| Formula | Space group | Case | Functional | Remark | Result | expt. |
|---|---|---|---|---|---|---|
| bismuth orthoniobate | I41/a | (101)-oriented surface, 9.6 Å thick layer | HSE12 | - | electron affinity 2.2 eV | - |
| terbium dodecaboride | Fm-3m | (001)-oriented surface, 7.4 Å thick layer | HSE06 | - | calculated band gap 0.0 eV | bulk TbB12 (UB12 type, Fm-3m): band gap 0 eV (metallic, no gap) |
| ThPo2Br2 | C2/m | - | r2SCAN | doubtful: it includes the strain energy of another functional's geometry | energy of formation -1.4 eV/atom | - |
| Pt2CoZr | - | (100)-cut slab, thickness ≈ 8 Å, indexed as {110} in the underlying tetragonal cell | PBEsol | - | lattice constant a 3.887 Å; lattice constant b 7.981 Å; mean distance to the nearest neighbour 2.659 Å; height between the outermost atoms 5.812 Å | - |
| CuNi2Co | P4/mmm | (110)-oriented surface, 7.0 Å thick layer | HSE12s | doubtful: it includes the strain energy of another functional's geometry | surface energy 0.7 J/m2 | - |
| PtCo2 | I4/mmm | C_i⁰ center, simulation box of 27 atoms | PBEsol | - | density of states within about 0.4 eV of the Fermi level 1.009 states/eV per atom; spin polarisation near the Fermi level -47.90 %; net spin moment of the cell 31.51 μB; largest spin moment on one atom 1.826 μB | - |
| AlIn2Sb3 | Cmc21 | (100)-oriented surface, 8.9 Å thick layer | PBEsol | - | mean distance to the nearest neighbour 2.829 Å; distance between the film's outermost nuclei 6.387 Å; shortest distance between two atoms 2.714 Å | - |
| AlCr | Imma | (110)-oriented surface, 6.1 Å thick layer | PBEsol | doubtful | work function 4.2 eV | - |
| CsRbCd2Sb2 | P4mm | In substituting for Cd, 1 in 8 | PET-OMat-S (machine-learned potential) | - | substitution energy 0.1 eV | - |
| BiCuO3 | - | (100)-cut slab, slab thickness of about 10 Å, indexed in the ordered cell, Bi atoms nearest the surface replaced with P | HSE12 | - | net moment 0.1 μB/atom | - |
| Pt5Co | P-62m | (10-10)-oriented surface, 4.1 Å thick layer | WC | - | net moment 0.7 μB/atom | - |
| orthorhombic VGdO3 | - | (001)-oriented surface, 10.5 Å thick layer | PBEsol | not the ground state | surface energy 1.4 J/m2 | - |
| Al8AsSb7 | P3m1 | P_Sb center (site 2 of 7), on 1 of 21 sublattice sites | r2SCAN | - | lattice constant a 4.290 Å; lattice constant c 28.29 Å; mean distance from the doped site to its 4 nearest neighbours 2.430 Å; change in volume per atom -1.509 % | - |
| Sn5Ge2Si5 | Pm | Bi substituting for Sn (next to 1 Ge and 3 Sn), 1 in 10 | r2SCAN | - | density of states within about 0.4 eV of the Fermi level 0.181 states/eV per atom | - |
| SnGeO4 | I41md | (100)-oriented surface, 9.8 Å thick layer | rigid-ion Morse (force field) | - | surface energy 1.8 J/m2 | - |
| Cr2La3N6 | I4/mmm | (101)-oriented surface, 3.7 Å thick layer | HSE06 | doubtful | work function 3.4 eV | - |
| WMo2Se3Te3 | - | sheet | HSE06 | doubtful | electron affinity 3.4 eV | - |
| AlMg2Ca3 | Cmmm | V_Al⁰ center, simulation box of 36 atoms | r2SCAN | - | density of states within about 0.4 eV of the Fermi level 0.664 states/eV per atom | - |
| Ta2Hf2CN3 | P-3m1 | (11-20)-oriented surface, 6.1 Å thick layer | r2SCAN | - | density of states within about 0.2 eV of the Fermi level 0.343 states/eV per atom | - |
| MoTaAs4 | Cm | Nb_Ta center, on 1 of 6 sublattice sites | r2SCAN | - | substitution energy -0.3 eV | - |
| InSc2Mg | Pmmm | (110)-oriented surface, 7.7 Å thick layer | r2SCAN | - | calculated band gap 0.0 eV | - |
| Ti3CN2 | Cmcm | (010)-oriented surface, 12.7 Å thick layer | r2SCAN+rVV10 | - | density of states within about 0.2 eV of the Fermi level 0.355 states/eV per atom | - |
| Pb2CdSSe2 | Imm2 | neutral Pb vacancy (site 1 of 2), 30-atom cell, from the pure elements | PBEsol | - | defect formation energy 1.9 eV | - |
| Ag3CuTi4Zr4 | Cm | - | PBEsol | - | energy of formation -0.1 eV/atom | - |